Formula & Space group & Case & Theory & Remark & ΔH$_{f}$ [eV atom⁻¹] \\
\hline
FeCoPdNi & Pmmm, orthorhombic & - & DFT-PBE & doubtful: it includes the strain energy of another functional's geometry & -0.01 \\
ZnCdHg$_{2}$S$_{4}$ & Pm, monoclinic & 1/1 SL & PW91 & - & -0.54 \\
Y$_{2}$TaNbO$_{8}$ & P2, monoclinic & 1/1 SL & DFT-PBEsol & - & -3.34 \\
HfCrN$_{2}$ & P-3m1, trigonal & - & DFT (LDA) & doubtful: it includes the strain energy of another functional's geometry & -1.10 \\
Cd$_{2}$ZnHgS$_{2}$Se$_{2}$ & P3m1, trigonal & 3/3 SL & DFT-PBE & - & -0.53 \\
HfZrW$_{2}$N$_{4}$ & P-3m1, trigonal & 2/2 SL & SevenNet-0 (machine-learned potential) & - & -0.85 \\
FeZnSb$_{2}$ & P-3m1, trigonal & - & DFT-PBEsol & - & 0.00 \\
CdZnSeS & R3m & - & PBEsol+D3(BJ) & doubtful: it includes the strain energy of another functional's geometry & -0.60 \\
PbSnSeTe & P4/mmm & - & SevenNet-l3i5 (machine-learned potential) & - & -0.39 \\
MnFeCo2 & Immm & - & PET-OMat-S (machine-learned potential) & - & 0.04 \\
PdNiSi2 & Pmmn & - & SevenNet-l3i5 (machine-learned potential) & doubtful: it relaxed to a cell whose proportions differ from the given one's by over 8% & -0.38 \\
cubic CsPbF3 & Pm-3m & - & PET-MAD-S 1.6 (machine-learned potential) & - & -2.72 \\
CoCuP$_{4}$ & P-1, triclinic & - & DFT-PBEsol & doubtful: it includes the strain energy of another functional's geometry & -0.28 \\
NbWMo2C2Si2 & P3m1 & 2 + 2 superlattice & PET-OMat-S (machine-learned potential) & - & -0.15 \\
Ta2HfNbV2C4 & Pm & 1 + 1 superlattice & DFT-PBE & - & -0.57 \\
NiPtAg$_{2}$Cu$_{4}$ & P4/mmm, tetragonal & 1/1 SL & DFT-PBE & doubtful: it includes the strain energy of another functional's geometry & 0.06 \\